SOGGA run on monoclinic InAl2GaAsBi3 (space group Pm, monoclinic), external pressure of 1 GPa finished: cell volume per atom = 29.8 Å3/atom